With rev-vdW-DF2, we obtain for adsorbed Al(Me-amd)(CH₃) on RhAl(110) with Al/Rh termination (Me-amd: N,N'-dimethylacetamidinate) a shortest adsorbate-to-substrate Al–Rh bond distance of 2.44 Å, a shortest Al_ads–Al_surf distance of 2.96 Å, a shortest adsorbate-to-substrate N–Al bond distance of 2.19 Å, a longest aluminum-carbon bond length in the adsorbate of 2.45 Å, a longest aluminum-nitrogen bond length in the adsorbate of 2.03 Å and a longest carbon-nitrogen bond length in the adsorbate of 1.47 Å. Calculations on Rh(211) with adsorbed AlCl₂ with rev-vdW-DF2 (remark: some starts fell apart, so it may be short-lived) yield a shortest adsorbate-to-substrate Al–Rh bond distance of 2.49 Å, a shortest adsorbate-to-substrate Cl–Rh bond distance of 2.51 Å and a longest aluminum-chlorine bond length in the adsorbate of 2.40 Å.